PBEsol predicts that Fe4TeSeO12 (Cmmm) has a mean distance from Se to its 6 nearest neighbours of 1.945 Å.